monoclinic KHoW2O8; the study of doping limits (r²SCAN, against HSE06's band edges); upper limit of the Fermi level under n-type doping, measured down from the CBM 0.04 eV; VBM-referenced Fermi energy at the hole-doping limit 1.60 eV
Ag2 In2 S1 Te3 (C2, No. 5); the study of doping limits (r²SCAN+rVV10, against HSE06's band edges); upper limit of the Fermi level under n-type doping, measured down from the CBM 0.15 eV; VBM-referenced Fermi energy at the hole-doping limit 0.00 eV
Mg2 Te3 Zn1 (Cc, No. 9); the study of doping limits (r²SCAN, against HSE06's band edges); upper limit of the Fermi level under n-type doping, measured down from the CBM 0.36 eV
Ca2 Ga2 Ge1 O7 (P2_1, No. 4); the study of doping limits (r²SCAN, against HSE06's band edges); upper limit of the Fermi level under n-type doping, measured down from the CBM 1.20 eV
Ba1 La4 O8 Sr1 (Pmc2_1, No. 26); the study of doping limits (r²SCAN, against HSE06's band edges); upper limit of the Fermi level under n-type doping, measured down from the CBM 0.39 eV; VBM-referenced Fermi energy at the hole-doping limit 1.39 eV
Cu2 K1 Se4 V1 (Ama2, No. 40); the study of doping limits (r²SCAN, against HSE06's band edges); upper limit of the Fermi level under n-type doping, measured down from the CBM 0.06 eV
H2 K1 N1 (P2_1/m, No. 11); the study of doping limits (r²SCAN+rVV10, against HSE06's band edges); upper limit of the Fermi level under n-type doping, measured down from the CBM -0.01 eV; VBM-referenced Fermi energy at the hole-doping limit 1.67 eV
As2 Ge1 Te4 (R-3m, No. 166); the study of doping limits (r²SCAN+rVV10, against HSE06's band edges); upper limit of the Fermi level under n-type doping, measured down from the CBM 0.50 eV; VBM-referenced Fermi energy at the hole-doping limit -0.12 eV; lower of the n-type and p-type doping limits -0.12 eV
chalcopyrite MgSiP2 (I-42d, No. 122); the study of doping limits (r²SCAN+rVV10, against HSE06's band edges); upper limit of the Fermi level under n-type doping, measured down from the CBM -0.46 eV; VBM-referenced Fermi energy at the hole-doping limit 0.30 eV; larger of the n-type and p-type doping limits 0.30 eV
Al1 Cu2 In1 S2 Se2 (P1, No. 1); the study of doping limits (r²SCAN, against HSE06's band edges); upper limit of the Fermi level under n-type doping, measured down from the CBM 0.42 eV; VBM-referenced Fermi energy at the hole-doping limit -0.17 eV; larger of the n-type and p-type doping limits 0.42 eV
Ag2 Ge1 Hg1 S2 Se2 (C2, No. 5); the study of doping limits (r²SCAN+rVV10, against HSE06's band edges); upper limit of the Fermi level under n-type doping, measured down from the CBM 0.12 eV; VBM-referenced Fermi energy at the hole-doping limit 0.36 eV; larger of the n-type and p-type doping limits 0.36 eV
Ag2Se (Pnma); the study of doping limits (r²SCAN+rVV10, against HSE06's band edges); upper limit of the Fermi level under n-type doping, measured down from the CBM -0.46 eV
As4 Ge1 Te8 (F-43m, No. 216); the study of doping limits (r²SCAN+rVV10, against HSE06's band edges); upper limit of the Fermi level under n-type doping, measured down from the CBM -0.32 eV; VBM-referenced Fermi energy at the hole-doping limit 0.01 eV
tetragonal TlInSe2 (I4/mcm, No. 140); the study of doping limits (r²SCAN+rVV10, against HSE06's band edges); upper limit of the Fermi level under n-type doping, measured down from the CBM -0.22 eV
Mg3 Te4 Zn1 (P-43m, No. 215); the study of doping limits (r²SCAN, against HSE06's band edges); upper limit of the Fermi level under n-type doping, measured down from the CBM 0.196 eV
Ge1 Se2 Sr1 (Pmc2_1, No. 26); the study of doping limits (r²SCAN, against HSE06's band edges); upper limit of the Fermi level under n-type doping, measured down from the CBM -0.07 eV; VBM-referenced Fermi energy at the hole-doping limit -0.03 eV; lower of the n-type and p-type doping limits -0.07 eV
Cd2 Se1 Te3 Zn2 (C2, No. 5); the study of doping limits (r²SCAN, against HSE06's band edges); upper limit of the Fermi level under n-type doping, measured down from the CBM -0.256 eV; VBM-referenced Fermi energy at the hole-doping limit -0.34 eV
Ag1 Ga2 Li1 Te4 (I-4, No. 82); the study of doping limits (r²SCAN+rVV10, against HSE06's band edges); upper limit of the Fermi level under n-type doping, measured down from the CBM 0.91 eV; VBM-referenced Fermi energy at the hole-doping limit -0.01 eV
catangasite (Ca3Ga3TaSi2O14); the study of doping limits (r²SCAN, against HSE06's band edges); upper limit of the Fermi level under n-type doping, measured down from the CBM 1.50 eV; VBM-referenced Fermi energy at the hole-doping limit 2.09 eV
MgIn2Se4 (R-3m); the study of doping limits (r²SCAN+rVV10, against HSE06's band edges); upper limit of the Fermi level under n-type doping, measured down from the CBM -0.387 eV; VBM-referenced Fermi energy at the hole-doping limit 0.88 eV
Cd1 O4 Zn3 (Pmn2_1, No. 31); the study of doping limits (r²SCAN, against HSE06's band edges); upper limit of the Fermi level under n-type doping, measured down from the CBM -1.72 eV; VBM-referenced Fermi energy at the hole-doping limit 0.15 eV
Ag2 Ge1 Mg1 S2 Se2 (C2, No. 5); the study of doping limits (r²SCAN, against HSE06's band edges); upper limit of the Fermi level under n-type doping, measured down from the CBM 0.47 eV; VBM-referenced Fermi energy at the hole-doping limit 0.03 eV; larger of the n-type and p-type doping limits 0.47 eV
GeSiS3 (P21/c); the study of doping limits (r²SCAN+rVV10, against HSE06's band edges); upper limit of the Fermi level under n-type doping, measured down from the CBM 1.02 eV
Cd4ZnO5 (R3m); the study of doping limits (r²SCAN, against HSE06's band edges); upper limit of the Fermi level under n-type doping, measured down from the CBM -2.12 eV; VBM-referenced Fermi energy at the hole-doping limit 0.78 eV
Cd1 Mg1 P4 Sn2 (I-4, No. 82); the study of doping limits (r²SCAN+rVV10, against HSE06's band edges); upper limit of the Fermi level under n-type doping, measured down from the CBM 0.028 eV; VBM-referenced Fermi energy at the hole-doping limit 0.51 eV
Ca1 Mg1 P2 Se6 (R3, No. 146); the study of doping limits (r²SCAN+rVV10, against HSE06's band edges); upper limit of the Fermi level under n-type doping, measured down from the CBM 0.87 eV; VBM-referenced Fermi energy at the hole-doping limit 0.38 eV
calcite-type GaBO3; the study of doping limits (r²SCAN, against HSE06's band edges); upper limit of the Fermi level under n-type doping, measured down from the CBM 0.47 eV; VBM-referenced Fermi energy at the hole-doping limit 1.11 eV
As1 Ca2 N1 Zn1 (P2_1/m, No. 11); the study of doping limits (r²SCAN, against HSE06's band edges); upper limit of the Fermi level under n-type doping, measured down from the CBM 0.09 eV; VBM-referenced Fermi energy at the hole-doping limit -0.58 eV
Ag2GaAlO4 (P-3m1); the study of doping limits (r²SCAN, against HSE06's band edges); upper limit of the Fermi level under n-type doping, measured down from the CBM 0.13 eV; VBM-referenced Fermi energy at the hole-doping limit -0.41 eV
Cu2 Ge1 Hg1 Se3 Te1 (Cm, No. 8); the study of doping limits (r²SCAN, against HSE06's band edges); upper limit of the Fermi level under n-type doping, measured down from the CBM -0.128 eV; VBM-referenced Fermi energy at the hole-doping limit -0.04 eV
orthorhombic CaHfO3 (Pnma, No. 62); the study of doping limits (r²SCAN, against HSE06's band edges); upper limit of the Fermi level under n-type doping, measured down from the CBM 0.51 eV; VBM-referenced Fermi energy at the hole-doping limit 1.47 eV; lower of the n-type and p-type doping limits 0.51 eV
Ag2 Ge1 Hg1 Se2 Te2 (C2, No. 5); the study of doping limits (r²SCAN+rVV10, against HSE06's band edges); upper limit of the Fermi level under n-type doping, measured down from the CBM 0.029 eV